First-principles data

When Ru substituting for Ag in AgAlO2 in Pna21 (1 in 8) is calculated with r2SCAN meta-GGA, the energy of substitution is 2.54 eV.
When the (110) surface of FeCoNi4 in Pmm2 (8.0 Å film) is calculated with DFT (PBEsol), the magnetic moment per atom is 1.17 μ_B/atom.
We ran r2SCAN meta-GGA on the (100) face of ordered Mg0.2Hg0.4Zn0.4Se in I-4m2 (6.2-Å-thick slab) and found that its electron affinity (EA) is 4.13 eV.
When VNiGe in P21/m is calculated with r2SCAN meta-GGA, the lattice constant a is 2.762 Å, the cell parameter along the b axis is 4.045 Å, the lattice constant c is 6.776 Å, the ρ is 8.041 g/cm^3, the mean NN distance is 2.417 Å and the conventional-cell β is 96.00 degrees.
When Te substituting for P (next to 4 Ga) in Ga2Al4N3P3 in P3m1 (1 in 12) is calculated with DFT (PBEsol) (remark: doubtful), the energy of substitution is 1.63 eV.
We ran HSE06 hybrid DFT on a 2D form of CrMn3Te8 in R-3m (2-layer) and found that its WF is 5.18 eV.
When Zn_{i} (q = 0) in Zr4ZnO2 in P21/m (28-atom host supercell, chemical potentials taken from the elemental phases) is calculated with DFT-LDA (remark: doubtful: it includes the strain energy of another functional's geometry), the E_form is 2.86 eV.
We ran HSE06 hybrid DFT on V_{Nb} (q = 0) in NbCr4Ga in F-43m (24-atom host supercell, chemical potentials taken from the elemental phases) (remark: doubtful: it includes the strain energy of another functional's geometry) and found that its E_form is 5.08 eV.
When Zn_{Ag} (q = 0) in Zr4AgZn in P4/mmm (24-atom host supercell, chemical potentials taken from the elemental phases) is calculated with BEEF-vdW (remark: doubtful: it includes the strain energy of another functional's geometry), the E_form is -0.14 eV.
When Ni substituting for Zn in Mg5Ag2Zn in Pbam (1 in 4) is calculated with r2SCAN meta-GGA, the mean density of states in a window of roughly ±0.4 eV centred on E_F is 0.300 states/eV per atom.
When V_{Se} (q = 0) in PtSeTe in C2/m (36 atoms/cell) is calculated with DFT (PBEsol), the mean density of states in a window of roughly ±0.4 eV centred on E_F is 0.384 states/eV per atom.
When Cl_{O} (site 4 of 4) in LaTiP2O8 in C2 (1 out of 32) is calculated with HISS (remark: doubtful), the calculated widest gap in the density of states around E_F is 2.701 eV.
We ran MACE-MPA-0 (machine-learned potential) on Mn3Re3Cd2Ge4 in Cmmm (remark: doubtful: the cell and its end members may not have kept one structure) and found that its formation energy referenced to the P6/mmm phases of Mn3CdGe2 and Re3CdGe2 is -28.95 meV atom⁻¹.
When a neutral Zn vacancy (site 3 of 4) in Zn7Ga3 in P-1 (30-atom cell, Ga-rich) is calculated with HSE06 hybrid DFT (remark: doubtful: it includes the strain energy of another functional's geometry), the E_form is 0.26 eV.
We ran r2SCAN meta-GGA on the (10-10) face of Mg3Sc3CuGe2 in P-62m (12.1-Å-thick slab) and found that its WF is 3.24 eV.
When the (11-20) face of Pd2In3 in P-3m1 (9.1-Å-thick slab) is calculated with r2SCAN meta-GGA, the calculated energy gap is 0.00 eV.